First-principles data

| Compound | Symmetry | Functional | Energy of mixing from Cu2MoTe4 and Ag2MoTe4 in the P-42m structure [meV/atom] |
|---|---|---|---|
| orthorhombic Cu3AgMo2Te8 | F222, orthorhombic | rev-vdW-DF2 | 1.111 |